Computed values

formula, symmetry, method, result
CuLi2At3, "Cc, monoclinic", r2SCAN+rVV10, mean Bader basin volume (Li) 4.2 Å³; mean Bader basin volume (Cu) 18.4 Å³; mean Bader basin volume (At) 57.5 Å³
DyNa3Cl6, "P21/c, monoclinic", r2SCAN+rVV10, mean Bader basin volume (Na) 9.5 Å³; mean Bader basin volume (Dy) 14.9 Å³; mean Bader basin volume (Cl) 33.2 Å³